First-principles data

An O atom (bonded to C and Al, and to 2 Mo of the surface) of intact adsorbed AlMe2(OiPr) on Mo(110) surface with a 1/2 ML (2×1) oxygen overlayer in threefold sites (coverage 0.89 per nm²) was studied in r²SCAN+rVV10 (remark: at best metastable, as a reacted form is lower), where its bond length O-C equals 1.49 Å, its bond length O-Al equals 1.91 Å, its shortest bond length O-Mo (to the surface) equals 2.29 Å, its longest bond length O-Mo (to the surface) equals 2.34 Å and its height above the adsorbate-free surface's top heavy atom equals 0.9 Å.

An O atom (bonded to C, and to 2 Hf of the surface) of intact adsorbed acetone on amorphous HfO2 with a surface OH density of 6.7 nm⁻² (coverage 0.84 per nm²) was studied in r²SCAN+rVV10 (remark: one small patch, and a learned potential made the glass; a bond of the surface opens), where its bond length O-C equals 1.40 Å, its shortest bond length O-Hf (to the surface) equals 2.15 Å, its longest bond length O-Hf (to the surface) equals 2.27 Å and its height above the adsorbate-free surface's top heavy atom equals -1.8 Å.

Within r²SCAN+rVV10, an O atom (in C6H5CoO; bonded to C, and to Ru of the surface) of reacted CoCp(CO)2 (split into C6H5CoO (on Ru) and CO (on Ru)) on bare Ru(0001) (coverage 0.99 per nm²) (remark: other products may be lower) is found to have a bond length O-C of 1.24 Å, a bond length O-Ru (to the surface) of 2.19 Å and a height above the adsorbate-free surface's top heavy atom of 2.1 Å.

Within RPBE at r²SCAN's lattice, the O_i-As_Si associate in 4H-SiC in P63mc (4H polytype, charge +1, C1 symmetry) is found to have a bond length O-C (at the defect) of 1.387 Å.

Within r²SCAN+rVV10, an O atom (in C5H9O2; bonded to C, and to Si of the surface) of reacted tBuCOOH (split into C5H9O2 (on Si) and H (on O)) on dried amorphous SiO2 substrate with exposed, strained silicon sites and 1.4 × 10¹⁴ free OH groups per cm² (coverage 0.69 per nm²) (remark: one small patch, and a learned potential made the glass; the surface is metastable, as it has a lower form; other products may be lower) is found to have a bond length O-C of 1.35 Å, a bond length O-Si (to the surface) of 1.66 Å and a height above the adsorbate-free surface's top heavy atom of -0.1 Å.

Within r²SCAN+rVV10, an O atom (bonded to C, and to Al and Ru of the surface) of intact adsorbed hexafluoroacetylacetone (enol) on clean RuAl(110) (coverage 1.00 per nm²) is found to have a bond length O-C of 1.37 Å, a bond length O-Al (to the surface) of 1.92 Å, a bond length O-Ru (to the surface) of 2.20 Å and a height above the adsorbate-free surface's top heavy atom of 1.5 Å.

An O atom (in C3H6O2; bonded to C, and to Si of the surface) of reacted EtCOOH (inserted into a surface Si-Si bond) on Si(100)-(2×1) with the dangling bond of every dimer atom saturated by one H (coverage 0.85 per nm²) was studied in r²SCAN+rVV10 (remark: other products may be lower), where its bond length O-C equals 1.41 Å, its bond length O-Si (to the surface) equals 1.66 Å and its height above the adsorbate-free surface's top heavy atom equals 1.2 Å.

An O atom (bonded to C and Hf; one of 4 alike) of intact adsorbed Hf(OiPr)4 on hydroxylated α-Al2O3 (0001) facet with bridge-bonded OH at a surface concentration of 15.3/nm² (coverage 0.73 per nm²) was studied in r²SCAN+rVV10, where its bond length O-C equals 1.40 Å, its bond length O-Hf equals 1.93 Å and its height above the adsorbate-free surface's top heavy atom equals 4.4 Å.